Relaxed structures from a DFT study of interstitial Al at the C core of the basal 30° Shockley partial in SiC (P63mc)

They can include metastable forms and reference structures, such as a clean host or a free molecule. Learned potentials proposed many of the starting structures, and made any amorphous part.

The defect in the dipole's cell (AlC448Si448, charge -2, net moment 0.9 μB), relaxed in r2SCAN:
897
Lattice="19.1785 -20.1684 -0.681 18.2296 20.1684 0.7312 0 0 12.3107" pbc="T T T"
Si 20.828 -2.203 0.139
C 15.425 -0.359 0.084
C 17.259 -17.959 0.192
Si 20.818 -17.331 0.192
C 20.874 -15.439 0.248
C 20.907 -5.357 0.249
Si 19.115 -4.734 0.241
C 19.068 -2.841 0.17
C 24.439 -2.801 0.187
Si 15.507 -2.237 0.213
Si 26.214 -2.137 0.197
C 15.545 -15.436 0.292
Si 19.102 -14.811 0.263
C 19.135 -12.914 0.299
C 24.49 -12.918 0.31
Si 15.582 -12.292 0.336
Si 20.919 -12.29 0.296
Si 26.28 -12.306 0.348
C 15.593 -10.409 0.337
C 20.931 -10.398 0.306
Si 17.37 -9.778 0.312
Si 22.712 -9.762 0.323
C 17.369 -7.888 0.295
C 22.71 -7.86 0.317
Si 15.59 -7.271 0.316
Si 20.922 -7.246 0.289
C 15.579 -5.395 0.293
Si 24.479 -4.697 0.279
C 13.773 -2.909 0.33
C 13.802 -12.906 0.377
C 10.256 -10.388 0.445
C 26.284 -10.4 0.375
Si 12.037 -9.774 0.393
Si 28.068 -9.77 0.436
C 12.036 -7.896 0.38
Si 10.258 -7.277 0.444
Si 26.287 -7.212 0.386
C 26.285 -5.3 0.356
Si 13.799 -4.776 0.351
C 28.067 -7.857 0.467
C 10.258 -5.411 0.464
Si 8.495 -4.761 0.538
Si 29.898 -4.702 0.539
Si 10.281 -2.279 0.526
C 10.273 -0.415 0.454
C 31.674 -5.356 0.591
C 8.504 -2.878 0.598
C 29.941 -2.804 0.602
C 3.22 -2.842 0.673
Si 5 -2.211 0.668
Si 31.754 -2.194 0.688
C 5.057 -0.318 0.75
Si 8.591 0.262 0.73
C 31.877 -0.3 0.838
Si 3.311 0.318 0.775
Si 35.414 0.321 0.84
Si 30.142 0.345 0.912
C 3.405 2.208 0.867
Si 6.997 2.807 0.924
C 8.773 2.147 0.961
C 30.198 2.241 1.029
Si 33.732 2.844 0.964
C 7.062 4.702 0.979
Si 5.28 5.346 0.956
Si 28.479 2.972 1.146
Si 10.678 5.303 1.075
Si 32.013 5.372 1.078
C 10.671 7.22 1.096
Si 11.547 0.626 1.173
Al 12.621 2.845 1.209
C 12.474 4.769 1.163
C 28.487 4.828 1.169
Si 26.708 5.422 1.245
C 26.706 7.3 1.24
Si 12.466 7.837 1.166
Si 28.486 7.907 1.185
C 12.462 9.744 1.192
Si 14.246 10.381 1.244
Si 24.928 10.408 1.241
C 24.933 12.29 1.244
Si 12.473 12.917 1.237
C 25 2.253 1.316
C 17.863 4.717 1.337
C 23.181 4.754 1.32
Si 16.068 5.332 1.29
Si 21.402 5.371 1.335
C 16.047 7.235 1.255
C 21.383 7.264 1.304
Si 17.823 7.868 1.287
Si 23.153 7.9 1.286
C 17.817 9.759 1.283
C 23.15 9.78 1.272
Si 19.596 10.397 1.291
C 14.253 12.284 1.272
C 19.605 12.291 1.304
Si 17.828 12.912 1.307
Si 23.163 12.917 1.284
C 17.853 14.801 1.341
C 23.179 14.799 1.318
Si 16.082 15.434 1.337
Si 21.414 15.436 1.347
Si 25.08 0.353 1.437
C 14.449 2.14 1.388
C 19.715 2.211 1.418
Si 17.921 2.823 1.406
Si 23.225 2.865 1.37
C 16.13 17.33 1.4
Si 17.921 17.964 1.421
C 23.352 -0.298 1.527
Si 19.818 0.315 1.533
C 17.994 19.857 1.499
C 18.078 -0.33 1.577
Si 14.533 0.274 1.611
C 19.918 -17.959 1.718
Si 18.156 -17.33 1.739
C 21.742 -2.825 1.7
Si 18.163 -2.218 1.697
Si 23.509 -2.182 1.691
C 18.206 -15.44 1.797
Si 16.439 -14.809 1.831
Si 21.777 -14.812 1.797
C 21.81 -12.912 1.832
Si 18.248 -12.293 1.843
Si 23.598 -12.292 1.849
C 18.26 -10.406 1.849
Si 20.038 -9.77 1.843
C 20.036 -7.875 1.83
Si 18.253 -7.259 1.827
C 18.238 -5.374 1.794
C 23.589 -5.335 1.821
Si 16.453 -4.751 1.812
Si 21.79 -4.72 1.781
C 16.415 -2.863 1.755
C 27.211 -2.722 1.816
C 16.467 -12.915 1.867
Si 12.922 -12.276 1.927
C 12.927 -10.4 1.924
C 23.607 -10.393 1.866
Si 14.705 -9.779 1.882
Si 25.391 -9.759 1.906
C 14.705 -7.896 1.865
C 25.39 -7.847 1.914
Si 12.925 -7.282 1.91
Si 23.6 -7.23 1.86
C 12.92 -5.416 1.905
Si 27.195 -4.655 1.901
Si 12.878 -2.278 1.867
C 12.843 -0.406 1.898
Si 9.366 -9.765 1.995
C 9.368 -7.888 1.992
Si 7.595 -7.262 2.046
Si 28.967 -7.227 2.024
C 28.978 -5.321 2.046
Si 11.148 -4.787 1.991
C 11.138 -2.926 2.031
C 7.604 -5.389 2.077
Si 5.842 -4.74 2.127
Si 29.054 -2.16 2.143
Si 32.582 -4.727 2.155
C 5.866 -2.853 2.187
C 32.631 -2.83 2.226
Si 2.352 -2.205 2.226
Si 7.647 -2.231 2.167
Si 34.43 -2.203 2.266
C 2.418 -0.312 2.301
C 7.698 -0.345 2.257
Si 0.663 0.32 2.319
Si 5.969 0.301 2.301
Si 27.638 0.551 2.349
C 34.514 -0.309 2.366
Si 32.758 0.329 2.403
C 6.085 2.191 2.435
Si 4.318 2.831 2.424
C 29.274 -0.295 2.457
C 32.838 2.217 2.498
C 4.374 4.723 2.481
Si 7.985 5.309 2.538
Si 9.729 2.722 2.561
Si 31.089 2.86 2.57
C 9.78 4.641 2.585
C 31.12 4.749 2.622
C 8 7.224 2.571
Si 9.784 7.848 2.63
C 11.54 1.974 2.693
C 27.619 2.369 2.709
Si 13.384 5.321 2.723
Si 29.367 5.418 2.702
C 13.372 7.226 2.725
C 29.374 7.296 2.715
C 9.783 9.755 2.664
Si 11.567 10.385 2.725
Si 25.852 2.919 2.827
C 15.186 4.698 2.828
C 25.825 4.793 2.801
Si 24.053 5.399 2.845
C 18.719 7.25 2.834
C 24.042 7.285 2.823
Si 15.15 7.855 2.783
Si 20.491 7.883 2.839
Si 25.817 7.909 2.785
C 15.143 9.751 2.789
C 20.486 9.77 2.829
C 25.816 9.784 2.772
Si 16.924 10.388 2.819
Si 22.263 10.407 2.816
C 11.57 12.294 2.759
C 16.932 12.286 2.839
C 22.271 12.295 2.824
Si 15.153 12.909 2.823
Si 20.498 12.917 2.845
C 22.362 2.229 2.928
Si 15.266 2.798 2.907
Si 20.58 2.844 2.945
C 20.527 4.734 2.885
Si 18.741 5.353 2.871
C 15.178 14.802 2.859
C 20.52 14.803 2.88
Si 18.752 15.436 2.891
C 18.796 17.329 2.95
C 26.059 -0.247 2.992
Si 22.456 0.334 3.046
C 17.068 2.195 2.969
C 20.715 -0.314 3.093
Si 17.185 0.297 3.102
C 19.068 -2.841 3.25
Si 20.827 -2.202 3.219
C 15.461 -0.361 3.16
C 17.259 -17.958 3.269
Si 20.819 -17.332 3.269
C 20.874 -15.44 3.325
Si 19.103 -14.812 3.341
C 20.906 -5.357 3.328
Si 19.115 -4.735 3.319
C 24.456 -2.788 3.264
Si 15.521 -2.244 3.29
Si 26.241 -2.118 3.281
C 15.545 -15.436 3.369
C 19.136 -12.915 3.377
C 24.492 -12.92 3.388
Si 15.583 -12.292 3.414
Si 20.919 -12.29 3.373
C 15.593 -10.408 3.415
C 20.931 -10.398 3.383
Si 17.37 -9.778 3.39
Si 22.712 -9.762 3.399
C 17.369 -7.888 3.373
C 22.709 -7.862 3.395
Si 15.59 -7.271 3.394
Si 20.922 -7.246 3.367
C 15.58 -5.393 3.371
C 26.287 -5.3 3.432
Si 13.8 -4.779 3.422
Si 24.485 -4.69 3.356
C 13.778 -2.903 3.393
Si 11.855 0.113 3.425
C 13.803 -12.906 3.455
C 10.255 -10.388 3.523
C 26.284 -10.401 3.451
Si 12.036 -9.774 3.472
Si 28.068 -9.769 3.513
C 12.035 -7.897 3.46
C 28.068 -7.856 3.544
Si 10.259 -7.273 3.523
Si 26.287 -7.212 3.462
C 10.26 -5.403 3.545
Si 8.489 -4.768 3.616
Si 29.896 -4.703 3.621
Si 10.252 -2.285 3.602
C 10.248 -0.501 3.642
C 31.674 -5.356 3.669
C 8.487 -2.903 3.678
C 29.937 -2.807 3.692
Si 5.006 -2.212 3.746
C 3.222 -2.841 3.752
Si 31.749 -2.189 3.773
C 5.069 -0.32 3.827
Si 8.66 0.247 3.816
C 31.857 -0.297 3.934
Si 3.319 0.316 3.852
Si 35.416 0.321 3.915
C 3.406 2.207 3.944
Si 30.102 0.352 4.007
C 8.799 2.141 4.048
Si 7.018 2.799 4.002
Si 33.732 2.844 4.041
Si 5.285 5.343 4.033
C 30.201 2.239 4.113
C 7.068 4.697 4.056
Si 7.103 7.861 4.106
Si 28.474 2.929 4.233
C 12.483 4.638 4.233
Si 10.682 5.28 4.151
Si 32.014 5.372 4.155
C 10.686 7.203 4.173
Si 12.467 7.844 4.247
Si 12.544 2.73 4.295
C 28.482 4.804 4.251
Si 26.71 5.417 4.323
C 16.05 7.235 4.335
C 26.707 7.297 4.317
Si 28.485 7.909 4.262
C 12.462 9.747 4.272
C 23.151 9.781 4.35
Si 14.246 10.381 4.322
Si 24.929 10.409 4.319
C 24.934 12.292 4.323
Si 12.473 12.917 4.315
C 14.362 2.157 4.445
C 25 2.262 4.391
Si 23.226 2.866 4.446
C 17.864 4.72 4.418
C 23.181 4.755 4.398
Si 16.07 5.335 4.369
Si 21.402 5.372 4.413
C 21.383 7.265 4.382
Si 17.825 7.868 4.366
Si 23.153 7.9 4.363
C 17.817 9.759 4.361
Si 19.596 10.397 4.369
C 14.253 12.283 4.35
C 19.604 12.291 4.382
Si 17.828 12.912 4.385
Si 23.163 12.918 4.362
C 17.853 14.801 4.419
C 23.181 14.799 4.396
Si 16.082 15.434 4.414
Si 21.415 15.436 4.425
Si 25.118 0.37 4.499
C 19.717 2.212 4.503
Si 17.927 2.828 4.494
C 16.131 17.329 4.477
Si 17.921 17.964 4.497
C 23.371 -0.289 4.589
Si 19.819 0.316 4.618
C 17.994 19.857 4.575
C 18.08 -0.329 4.664
Si 14.569 0.264 4.674
C 19.917 -17.959 4.795
Si 18.156 -17.33 4.817
C 16.415 -2.86 4.837
C 21.746 -2.822 4.776
Si 18.166 -2.217 4.779
Si 23.514 -2.174 4.765
C 12.884 -0.436 4.809
C 18.205 -15.44 4.874
Si 16.439 -14.809 4.909
Si 21.777 -14.812 4.873
C 16.467 -12.915 4.944
C 21.81 -12.912 4.909
Si 18.248 -12.293 4.921
Si 23.597 -12.291 4.925
C 18.26 -10.406 4.926
C 23.607 -10.392 4.943
Si 20.038 -9.77 4.92
C 14.704 -7.894 4.943
C 20.036 -7.875 4.908
Si 18.253 -7.259 4.905
Si 23.601 -7.23 4.936
C 18.238 -5.373 4.872
C 23.59 -5.335 4.895
Si 16.453 -4.75 4.893
Si 21.792 -4.718 4.857
C 27.202 -2.733 4.897
Si 12.893 -2.304 4.943
Si 12.923 -12.276 5.004
C 12.928 -10.4 5.001
Si 14.705 -9.778 4.959
Si 25.391 -9.758 4.982
C 25.39 -7.845 4.991
Si 12.924 -7.278 4.987
C 12.92 -5.408 4.982
Si 27.193 -4.659 4.979
Si 9.366 -9.765 5.072
C 9.367 -7.887 5.07
Si 7.596 -7.261 5.127
Si 28.966 -7.229 5.102
C 28.976 -5.325 5.124
Si 11.146 -4.778 5.079
C 11.138 -2.91 5.125
C 7.605 -5.387 5.161
Si 5.844 -4.739 5.207
Si 32.584 -4.728 5.232
Si 7.651 -2.227 5.239
Si 29.025 -2.149 5.222
C 5.87 -2.851 5.269
C 32.636 -2.833 5.301
Si 2.351 -2.205 5.302
Si 34.433 -2.203 5.342
C 7.711 -0.34 5.337
C 2.417 -0.312 5.375
C 34.522 -0.31 5.441
Si 0.661 0.32 5.395
Si 5.975 0.302 5.379
C 29.161 -0.264 5.517
Si 32.771 0.33 5.472
C 6.085 2.193 5.508
Si 4.317 2.831 5.498
C 32.842 2.218 5.576
Si 9.763 2.731 5.63
Si 31.093 2.863 5.644
C 4.373 4.724 5.556
Si 7.986 5.313 5.615
C 8 7.227 5.648
C 9.78 4.652 5.665
C 31.121 4.751 5.699
Si 9.787 7.845 5.705
C 9.784 9.753 5.739
C 11.618 2.129 5.808
C 27.59 2.373 5.781
Si 13.38 5.3 5.808
Si 29.369 5.421 5.771
C 13.366 7.21 5.794
C 29.374 7.297 5.79
C 25.816 9.784 5.849
Si 11.568 10.385 5.803
C 11.57 12.294 5.838
Si 25.838 2.93 5.902
C 15.181 4.697 5.906
C 25.82 4.8 5.881
Si 24.05 5.402 5.922
C 18.72 7.251 5.914
C 24.041 7.287 5.901
Si 15.147 7.85 5.86
Si 20.492 7.883 5.918
Si 25.817 7.909 5.862
C 15.14 9.747 5.867
C 20.486 9.77 5.907
Si 16.923 10.386 5.897
Si 22.263 10.407 5.894
C 16.931 12.284 5.916
C 22.271 12.295 5.902
Si 15.153 12.908 5.901
Si 20.498 12.917 5.923
C 15.18 14.801 5.936
C 25.952 -0.285 6.047
C 17.038 2.197 6.039
C 22.366 2.23 6.007
Si 15.229 2.805 5.996
Si 20.583 2.845 6.026
C 20.527 4.735 5.964
Si 18.742 5.355 5.952
C 20.52 14.803 5.957
Si 18.751 15.436 5.969
C 18.795 17.329 6.027
Si 11.845 0.237 6.133
Si 22.467 0.335 6.117
Si 27.592 0.555 6.145
C 15.442 -0.343 6.248
C 20.723 -0.314 6.172
Si 17.173 0.3 6.185
C 17.259 -17.959 6.347
Si 20.817 -17.331 6.345
C 19.07 -2.84 6.329
C 24.44 -2.801 6.343
Si 20.83 -2.202 6.297
C 15.545 -15.436 6.447
C 20.873 -15.439 6.402
Si 19.102 -14.811 6.418
Si 20.919 -12.289 6.45
Si 20.923 -7.246 6.444
C 15.58 -5.393 6.449
C 20.907 -5.356 6.405
Si 19.116 -4.734 6.398
Si 24.479 -4.696 6.435
Si 15.517 -2.234 6.372
Si 26.214 -2.137 6.353
C 13.803 -12.906 6.533
C 19.135 -12.914 6.454
C 24.489 -12.916 6.465
Si 15.582 -12.292 6.492
Si 26.279 -12.302 6.501
C 15.593 -10.408 6.493
C 20.931 -10.397 6.461
C 26.283 -10.398 6.528
Si 12.037 -9.774 6.549
Si 17.37 -9.777 6.467
Si 22.712 -9.761 6.477
C 12.035 -7.895 6.537
C 17.369 -7.888 6.45
C 22.71 -7.86 6.472
Si 15.59 -7.271 6.472
Si 26.287 -7.212 6.541
C 26.286 -5.3 6.511
Si 13.802 -4.775 6.502
C 13.781 -2.9 6.473
C 10.256 -10.389 6.601
Si 28.068 -9.77 6.59
C 28.067 -7.857 6.622
Si 10.258 -7.274 6.6
C 10.259 -5.405 6.624
C 31.674 -5.356 6.746
Si 8.498 -4.754 6.693
Si 29.898 -4.702 6.694
Si 10.281 -2.24 6.702
C 8.51 -2.868 6.756
C 3.22 -2.841 6.829
C 29.941 -2.804 6.757
Si 5.001 -2.21 6.821
Si 31.754 -2.194 6.843
C 10.312 -0.364 6.912
C 5.06 -0.317 6.899
Si 3.312 0.318 6.926
Si 8.614 0.286 6.887
C 31.877 -0.3 6.993
Si 35.414 0.321 6.994
C 3.404 2.208 7.019
Si 30.142 0.344 7.067
C 8.779 2.17 7.109
Si 7.003 2.816 7.069
Si 33.732 2.844 7.12
C 7.059 4.71 7.132
Si 5.279 5.349 7.109
C 30.199 2.241 7.184
Si 10.675 5.3 7.232
Si 32.013 5.372 7.233
Si 28.479 2.972 7.301
C 12.48 4.682 7.333
C 28.487 4.828 7.325
C 10.68 7.213 7.252
Si 12.466 7.836 7.326
Si 28.486 7.907 7.34
C 12.463 9.742 7.349
Si 12.499 2.791 7.371
Si 26.708 5.422 7.401
C 16.046 7.233 7.412
C 26.706 7.3 7.395
Si 17.823 7.868 7.444
Si 23.153 7.9 7.441
C 17.816 9.759 7.439
C 23.151 9.781 7.428
Si 14.246 10.379 7.401
Si 19.595 10.397 7.446
Si 24.928 10.408 7.397
C 14.253 12.282 7.428
C 24.933 12.29 7.4
Si 12.473 12.917 7.392
Si 23.163 12.918 7.439
C 14.326 2.184 7.536
C 25.002 2.253 7.472
Si 23.227 2.866 7.526
C 17.859 4.719 7.495
C 23.182 4.754 7.476
Si 16.065 5.332 7.452
Si 21.403 5.372 7.491
C 21.384 7.265 7.46
C 19.604 12.291 7.459
Si 17.827 12.911 7.462
C 17.853 14.801 7.497
C 23.179 14.8 7.473
Si 16.082 15.434 7.492
Si 21.414 15.436 7.502
Si 25.081 0.353 7.594
C 19.707 2.212 7.577
Si 17.91 2.827 7.57
C 16.13 17.329 7.555
Si 17.92 17.964 7.575
C 12.801 -0.384 7.738
C 18.072 -0.328 7.741
C 23.353 -0.298 7.684
Si 19.814 0.316 7.695
C 17.993 19.857 7.653
Si 23.51 -2.182 7.848
Si 14.495 0.286 7.757
C 19.917 -17.959 7.872
Si 18.156 -17.329 7.894
C 18.237 -5.373 7.949
Si 21.79 -4.72 7.937
C 16.414 -2.858 7.913
C 21.743 -2.825 7.857
Si 18.163 -2.216 7.856
C 18.205 -15.44 7.952
Si 16.439 -14.808 7.986
Si 21.774 -14.809 7.951
C 16.467 -12.915 8.022
C 21.809 -12.91 7.987
Si 18.248 -12.293 7.999
Si 23.596 -12.288 8.003
C 18.26 -10.405 8.004
C 23.606 -10.391 8.021
Si 14.705 -9.778 8.037
Si 20.038 -9.77 7.998
C 14.704 -7.895 8.02
C 20.036 -7.874 7.985
Si 18.252 -7.258 7.983
Si 23.6 -7.23 8.015
C 23.589 -5.335 7.976
Si 16.452 -4.748 7.97
C 27.211 -2.722 7.971
Si 12.879 -2.248 8.004
Si 12.922 -12.276 8.083
C 12.927 -10.399 8.079
Si 9.366 -9.765 8.149
Si 25.39 -9.757 8.06
C 9.366 -7.887 8.146
C 25.39 -7.846 8.069
Si 12.924 -7.279 8.064
C 12.92 -5.41 8.056
Si 27.195 -4.655 8.057
Si 7.595 -7.259 8.201
Si 28.967 -7.226 8.179
C 7.604 -5.382 8.232
C 28.978 -5.321 8.201
Si 11.149 -4.782 8.15
C 11.141 -2.915 8.196
Si 5.841 -4.739 8.283
Si 32.582 -4.726 8.31
C 5.865 -2.85 8.343
Si 7.64 -2.225 8.314
Si 29.054 -2.16 8.298
C 32.631 -2.829 8.381
Si 2.35 -2.205 8.38
Si 34.43 -2.203 8.421
C 7.681 -0.334 8.401
Si 5.951 0.308 8.45
C 2.416 -0.311 8.452
C 34.514 -0.309 8.521
Si 11.266 0.245 8.507
Si 0.661 0.321 8.472
Si 27.639 0.551 8.504
C 29.275 -0.295 8.612
Si 32.759 0.329 8.559
C 6.075 2.199 8.579
Si 4.31 2.836 8.574
C 4.37 4.728 8.634
C 32.838 2.217 8.654
Si 9.704 2.786 8.694
Si 31.089 2.86 8.726
C 9.752 4.683 8.741
Si 7.969 5.332 8.692
C 7.992 7.238 8.726
C 11.496 2.132 8.81
C 31.12 4.749 8.777
Si 9.784 7.848 8.787
C 9.783 9.755 8.818
C 27.62 2.369 8.864
Si 13.374 5.297 8.898
Si 29.367 5.418 8.857
C 13.364 7.21 8.88
C 29.374 7.296 8.87
Si 15.146 7.849 8.94
Si 25.817 7.909 8.94
C 15.14 9.747 8.945
C 25.816 9.784 8.927
Si 11.567 10.387 8.88
C 11.569 12.295 8.914
Si 25.853 2.919 8.982
C 15.177 4.697 8.99
C 20.527 4.735 9.039
C 25.826 4.793 8.957
Si 18.741 5.355 9.028
Si 24.054 5.399 9
C 18.72 7.25 8.99
C 24.043 7.285 8.978
Si 20.492 7.883 8.995
C 20.486 9.77 8.984
Si 16.922 10.386 8.975
Si 22.263 10.407 8.971
C 16.931 12.284 8.994
C 22.27 12.295 8.979
Si 15.152 12.909 8.978
Si 20.497 12.917 9.001
C 15.178 14.802 9.014
C 20.519 14.803 9.035
Si 18.751 15.436 9.046
C 26.06 -0.247 9.148
C 17.027 2.196 9.117
C 22.361 2.229 9.082
Si 15.213 2.801 9.079
Si 20.58 2.845 9.1
C 18.795 17.329 9.104
C 20.713 -0.315 9.249
Si 22.454 0.334 9.202
C 15.408 -0.345 9.314
Si 17.145 0.297 9.258
C 17.26 -17.958 9.424
Si 20.816 -17.33 9.424
C 19.067 -2.842 9.406
C 24.456 -2.788 9.419
Si 15.503 -2.231 9.443
Si 20.825 -2.203 9.375
Si 26.242 -2.118 9.437
C 15.545 -15.436 9.524
C 20.873 -15.439 9.481
Si 19.102 -14.811 9.496
C 19.135 -12.914 9.532
C 24.487 -12.914 9.543
Si 20.918 -12.289 9.528
C 20.93 -10.397 9.539
Si 17.37 -9.777 9.545
C 17.369 -7.887 9.528
Si 15.589 -7.269 9.549
Si 20.922 -7.246 9.522
C 15.577 -5.392 9.524
C 20.906 -5.357 9.483
Si 19.114 -4.735 9.475
Si 24.485 -4.69 9.512
C 13.771 -2.893 9.535
C 13.803 -12.906 9.61
Si 15.583 -12.292 9.569
Si 26.276 -12.3 9.581
C 15.593 -10.408 9.57
C 26.283 -10.396 9.607
Si 12.037 -9.773 9.627
Si 22.712 -9.762 9.555
C 12.035 -7.894 9.614
C 22.709 -7.861 9.55
Si 26.287 -7.211 9.618
C 26.287 -5.3 9.588
Si 13.798 -4.766 9.571
C 10.255 -10.387 9.678
Si 28.067 -9.767 9.668
C 28.068 -7.855 9.698
Si 10.258 -7.275 9.676
C 10.258 -5.406 9.697
C 31.674 -5.356 9.824
Si 8.49 -4.763 9.769
Si 29.896 -4.703 9.776
C 8.494 -2.883 9.829
C 29.937 -2.807 9.847
Si 10.266 -2.297 9.76
C 10.23 -0.425 9.834
C 3.219 -2.841 9.906
Si 5 -2.21 9.899
Si 31.749 -2.189 9.928
C 5.056 -0.317 9.978
Si 3.309 0.319 10.005
Si 8.549 0.279 9.961
C 31.858 -0.297 10.09
Si 35.416 0.322 10.071
C 3.403 2.209 10.098
Si 6.984 2.817 10.147
Si 30.102 0.352 10.163
C 8.752 2.163 10.178
Si 33.733 2.844 10.196
C 7.054 4.711 10.21
Si 5.275 5.351 10.188
C 30.201 2.239 10.268
Si 10.673 5.288 10.31
Si 32.014 5.372 10.31
C 10.682 7.209 10.332
Si 12.47 2.68 10.428
Si 28.474 2.929 10.388
C 12.462 4.621 10.407
C 28.482 4.804 10.406
Si 12.465 7.847 10.401
Si 28.486 7.909 10.418
C 12.461 9.749 10.425
C 25 2.262 10.546
Si 16.068 5.331 10.529
Si 26.711 5.417 10.479
C 16.05 7.233 10.489
C 21.383 7.265 10.537
C 26.707 7.297 10.473
Si 17.824 7.867 10.521
Si 23.153 7.9 10.518
C 17.817 9.759 10.516
C 23.151 9.781 10.505
Si 14.246 10.381 10.478
Si 19.596 10.397 10.524
Si 24.929 10.41 10.474
C 14.253 12.284 10.505
C 19.604 12.291 10.537
C 24.934 12.293 10.477
Si 12.472 12.917 10.47
Si 17.828 12.912 10.54
Si 23.162 12.918 10.516
C 14.31 2.155 10.616
C 19.713 2.211 10.65
Si 17.92 2.824 10.639
Si 23.226 2.866 10.6
C 17.863 4.717 10.57
C 23.181 4.755 10.553
Si 21.403 5.372 10.568
C 17.853 14.801 10.574
C 23.179 14.8 10.55
Si 16.082 15.434 10.569
Si 21.413 15.436 10.58
C 16.131 17.329 10.632
C 23.371 -0.29 10.743
Si 25.118 0.37 10.654
Si 17.921 17.964 10.652
C 17.995 19.858 10.73
C 18.063 -0.332 10.811
Si 14.447 0.251 10.837
Si 19.807 0.314 10.768
C 21.745 -2.823 10.931
Si 18.156 -2.219 10.931
Si 23.513 -2.175 10.919
C 19.917 -17.959 10.951
Si 18.156 -17.33 10.972
C 18.205 -15.44 11.03
Si 21.775 -14.81 11.03
C 18.236 -5.373 11.027
Si 16.449 -4.749 11.046
Si 21.791 -4.718 11.013
C 16.406 -2.86 10.987
C 12.85 -0.487 11.018
Si 16.439 -14.809 11.064
C 16.467 -12.915 11.1
C 21.809 -12.911 11.065
Si 18.248 -12.293 11.077
Si 23.596 -12.289 11.082
C 18.26 -10.406 11.082
C 23.606 -10.392 11.1
Si 14.705 -9.778 11.114
Si 20.038 -9.77 11.076
Si 25.391 -9.757 11.139
C 14.704 -7.895 11.097
C 20.035 -7.875 11.063
C 25.39 -7.845 11.147
Si 12.926 -7.276 11.141
Si 18.252 -7.258 11.06
Si 23.601 -7.23 11.092
C 12.922 -5.405 11.135
C 23.59 -5.335 11.051
Si 27.193 -4.659 11.135
C 27.202 -2.733 11.053
Si 12.891 -2.274 11.104
Si 12.923 -12.276 11.16
C 12.928 -10.4 11.156
Si 9.366 -9.766 11.227
C 9.367 -7.888 11.224
Si 11.146 -4.788 11.227
Si 11.228 0.121 11.223
Si 7.595 -7.261 11.28
Si 28.966 -7.228 11.257
C 7.604 -5.384 11.312
C 28.976 -5.324 11.28
C 11.134 -2.925 11.267
Si 5.84 -4.74 11.361
Si 32.584 -4.728 11.387
C 5.863 -2.853 11.421
Si 7.639 -2.232 11.396
Si 29.025 -2.149 11.377
C 32.637 -2.832 11.457
Si 2.35 -2.205 11.458
Si 34.433 -2.203 11.498
C 2.415 -0.311 11.532
C 7.673 -0.342 11.489
Si 5.947 0.306 11.535
C 34.523 -0.31 11.597
Si 0.66 0.321 11.551
Si 32.771 0.33 11.627
C 29.161 -0.264 11.672
C 6.076 2.196 11.664
C 32.842 2.218 11.731
Si 4.31 2.835 11.656
C 4.37 4.727 11.713
Si 9.686 2.749 11.768
Si 31.093 2.863 11.8
C 9.763 4.657 11.82
Si 7.974 5.321 11.77
C 7.995 7.231 11.803
C 11.447 1.968 11.871
C 27.59 2.373 11.936
C 31.121 4.751 11.854
Si 29.369 5.421 11.926
C 13.371 7.225 11.939
C 29.374 7.297 11.945
Si 9.782 7.851 11.863
C 9.782 9.757 11.893
C 25.82 4.8 12.036
Si 13.377 5.314 11.955
Si 15.148 7.855 12.012
Si 25.817 7.909 12.017
C 15.142 9.751 12.022
C 25.816 9.784 12.004
Si 11.567 10.386 11.958
Si 22.263 10.407 12.049
C 11.57 12.295 11.993
Si 15.243 2.786 12.145
Si 25.838 2.93 12.057
C 15.18 4.691 12.061
C 20.528 4.733 12.116
Si 18.742 5.353 12.104
Si 24.05 5.402 12.077
C 18.72 7.25 12.068
C 24.041 7.287 12.056
Si 20.492 7.883 12.073
C 20.486 9.77 12.062
Si 16.924 10.388 12.052
C 16.932 12.285 12.072
C 22.271 12.295 12.056
Si 15.153 12.909 12.056
Si 20.498 12.917 12.078
C 15.18 14.801 12.092
C 20.519 14.803 12.112
Si 18.751 15.436 12.124
C 25.952 -0.286 12.202
C 17.054 2.192 12.179
C 22.365 2.229 12.159
Si 20.581 2.843 12.176
C 18.794 17.329 12.182
C 20.72 -0.315 12.321
Si 17.155 0.294 12.333
Si 22.465 0.334 12.269
Si 27.592 0.555 12.3
